Computed values

At the optB86b-vdW level, a stack of α-In2Se3 (fourfold side down), α-In2Se3 (fourfold side down) and α-In2Se3 (fourfold side up) (bottom to top) in AbBcA CaAbC BaCcB stacking (sites labeled bottom to top, uppercase for anions and lowercase for cations) (remark: not checked against measurements; rough, as the gap is nearly or fully closed) shows a VBM relative to the vacuum level above of -5.190 eV and a conduction band edge with respect to the vacuum level above the slab of -5.237 eV. According to LAK on r²SCAN geometries, an O atom (bonded to 1 In, 1 Ga and 1 Zn; 3.81 Å from the defect) at an O vacancy holding one H (charge -1; as H on metal; the missing O was bonded to 1 In and 3 Zn; nearest metals In at 1.4 Å, Zn at 2.2 Å, Zn at 2.4 Å, Zn at 3.0 Å and In at 3.2 Å) in non-crystalline InGaZnO4 (remark: such values missed their lab check; a learned potential made the glass; metals trap two of the electrons, and in HSE06 such forms are almost never as stable as charge +1; includes a lasting rearrangement of the glass; the sign means little, as η is near 1) has a ¹⁷O C_Q of -3.87 MHz. At the r²SCAN+rVV10 level, t-HfO2:Be (P42/nmc) with 3.12% Be on the cation sublattice and 1.56% charge-compensating V_O on the O sublattice (in-plane cell vectors of the polar phase's (111) plane scaled by 0% biaxial strain, own orientation of lowest energy, one special quasi-random Hf31BeO63 cell) (remark: the tetragonal cell is distorted, and is tetragonal only on average) shows an average QTAIM atomic charge of Be of 1.77 e, an average QTAIM atomic charge of Hf of 2.73 e and an average QTAIM atomic charge of O of -1.37 e. According to DD-PBE0 on HSE06 geometries, Mg on Zr's site in monoclinic ZrO2 (space group P21/c) (charge -1, spin 1/2, about C1 symmetry, nucleus: O with 2 Zr at 1.97 to 2.09 Å and 1 Mg at 2.02 Å, 2.81 Å from the atom with the most spin) (remark: this charge is never the stable one) has an isotropic ¹⁷O HFCC of -3.50 MHz, a ¹⁷O anisotropic hfi parameter (A∥ − a)/2 of -3.24 MHz, a ¹⁷O quadrupole coupling constant of 0.80 MHz and an atomic spin population (Voronoi partitioning) of 0.017 electrons. At the ωB97M-V//ωB97X-D3(BJ) level, the gas-phase dissociation BCl3(NMe3)⁺ (in loosely held pieces) → BCl2(NMe3) + Cl⁺ (remark: not checked against measurements) shows a fragmentation energy at 0 K of 9.26 eV. At the r²SCAN+rVV10 on rev-vdW-DF2 geometries level, In single atom on a free-standing 1H-TaS2 monolayer with a single O-for-S substitution in the top S layer (remark: this method missed its lab check; noisy, as this method makes the sheet falsely magnetic) shows a binding energy at the most stable site, relative to the free atom (positive = bound) of 3.30 eV, an E_TS − E_free atom for penetration through the sheet of 1.92 eV, a ΔE at the most stable site, relative to an adatom on the defect-free sheet of -0.27 eV and a saddle-point energy for permeation through the sheet, relative to an adatom on the pristine sheet of 4.96 eV. At the ωB97M-V/SMD//B3LYP-D4 level, the titanium silicate model compound Si(OH)3-OTi(OH)3 undergoing Si–O cleavage by HF in aqueous medium (plus 3 explicit H2O, etchant conc. 1 M, proceeding associatively) (remark: this method missed its lab check; includes the metal's uptake of water; the metal may hold too few waters; forms with a further bridge, which can be much lower, were left out) shows a ΔE_elec of the reactant complex vs. separated reactants of -57.6 kJ mol⁻¹, a relative electronic energy of TS1 (Si–F bond forming, separated reactants = 0) of -23.8 kJ mol⁻¹, a first-intermediate (adduct) electronic energy relative to the free reactants of -52.2 kJ mol⁻¹, an E_el(TS2, H transfer) − E_el(separated reactants) of -21.4 kJ mol⁻¹, an electronic energy of the second reaction intermediate (adduct) measured from the reactants at infinite separation of -34.8 kJ mol⁻¹ and an electronic energy of TS3 (Si-O bond cleavage) relative to the separated reactants of -28.9 kJ mol⁻¹. According to transition-state theory on r²SCAN-D4//PBE0-D3(BJ), the gas-phase reaction FeCp2 + HF → FeCpF + CpH (remark: not checked against measurements; the program warned about an electronic state; the products need a change of spin; the barrier from the reactants' complex may be much higher) has a log10(k′/s⁻¹), with k′ the pseudo-first-order rate constant at 100 Pa co-reactant and 200 °C of -11.6, a log10(k′/s⁻¹), with k′ the pseudo-first-order rate constant at 100 Pa co-reactant and 300 °C of -8.8 and a log10(k′/s⁻¹), with k′ the pseudo-first-order rate constant at 100 Pa co-reactant and 400 °C of -6.7. At the rev-vdW-DF2 level, an antiparallel bilayer of MgCl2 on H-MoTe2 sliding from AbA BaC to AbA CbA stacking (atomic planes listed from the bottom, A/B/C for anions, layers strained to share one in-plane unit cell) (remark: not checked against measurements) shows an in-plane lattice parameter a of 3.558 Å, a change in the potential step ΔV = V(vacuum above) − V(vacuum below) of 21.9 mV and a switchable out-of-plane polarization P_2D (half the absolute change in dipole per area) of 0.097 pC/m. At the transition-state theory on r²SCAN+rVV10 level, the reaction BuCCH → C6H9* + H* (by C-H scission; BuCCH = 1-hexyne) on amorphous HfO2 with 6.7 OH per 100 Å² of surface (1.19 nm² supercell, gas pressure 10 Pa) (remark: this method missed its lab check on sticking probabilities; one patch of a glass that a learned potential made; with estimated vibrations) shows a log10 of the attempt frequency for reaction from the adsorbed state in s⁻¹ at 250 °C of 9.8 and a decadic logarithm of the rate coefficient in s⁻¹ for reaction out of the adsorbed state at 250 °C of 0.6. According to PBEsol ΔSCF on r²SCAN+rVV10 geometries, a surface Si atom (bonded to 3 O, and to C of the adsorbate; 1.4 Å below the adsorbate-free surface's top heavy atom) beside reacted GaMe3 (split into C2H6Ga (on O) and CH3 (on Si)) on dried amorphous SiO2 surface with strained, exposed Si and a free OH density of 1.4 nm⁻² (coverage 0.69 × 10¹⁴ cm⁻²) (remark: its lab check passed, but had no case like this; one small patch, and a learned potential made the glass; the surface is metastable, as it has a lower form; other products may be lower) has a Si 2p3/2 core-electron binding energy (CEBE) from the adsorbate-free substrate's vacuum level on a scale anchored to one measured line of 108.10 eV and a Si 2p3/2 core-level shift with respect to the substrate line of -0.47 eV. At the rev-vdW-DF2//r²SCAN+rVV10 level, tricarbonyl(trimethylenemethane)ruthenium adsorbed on a full inhibitor layer of 3-hexyne (bound by hexyne + H* → C6H11*; 2.8 per nm²) on Cu2O(100) with bridging OH at an areal density of 5.6/nm², standing in for copper's native oxide (1.43 nm² supercell) (remark: not checked against measurements) shows an energy change on adsorption of the intact molecule (negative if bound) of -0.42 eV.